DFT results

## MgLaRhSi2 (space group I-4m2), Bi-on-Si substitution, 1 in 10
optB86b-vdW results
density of states N(E) averaged over approximately EF ± 0.4 eV: 0.454 states/eV per atom

## CoAuSn6 (space group R-3), Pt-on-Au substitution, 1 in 4
GGA-PBEsol results
density of states N(E) averaged over approximately EF ± 0.4 eV: 0.558 states/eV per atom

## MgLa2Au3Ga4 (space group P-4m2)
r²SCAN results
density of states N(E) averaged over approximately EF ± 0.4 eV: 0.472 states/eV per atom

## Sr8RhAu2 (space group C2/m), Pt substituting for Au, 1 in 6
r²SCAN results
density of states N(E) averaged over approximately EF ± 0.4 eV: 0.637 states/eV per atom

## W5MoIr5Cu (space group Pm), Re-on-W substitution (site 5 of 5), 1 in 10
HSE06 results
density of states N(E) averaged over approximately EF ± 0.4 eV: 0.430 states/eV per atom

## YRu4Sn6 (space group I-42m)
r²SCAN results
density of states N(E) averaged over approximately EF ± 0.4 eV: 0.562 states/eV per atom

## Ca4Cu (space group P-1), neutral B interstitial, 30-atom cell
vdW-DF3-opt2 results
density of states N(E) averaged over approximately EF ± 0.4 eV: 1.017 states/eV per atom

## Zr5Ga2Sb (space group Fmmm)
HSE06 results
density of states N(E) averaged over approximately EF ± 0.4 eV: 0.823 states/eV per atom